DFT results

LaInTe2 (R3m) was studied in PET-MAD-S 1.6 (machine-learned potential), where its volume equals 38.4 Å³/atom. Within BEEF-vdW, LuZnGa5 (P4/mmm) is found to have a volume of 19.6 Å³/atom.